Crystal, Space group, Method, Result
LaNi2B2C, I4/mmm, GGA-PBEsol, density of states within about 0.4 eV of the Fermi level 0.351 states/eV per atom; highest zone-centre vibration of the computed cell 1274 cm⁻¹
LiZrPdTl, P-43m, GGA-PBEsol, density of states within about 0.4 eV of the Fermi level 0.326 states/eV per atom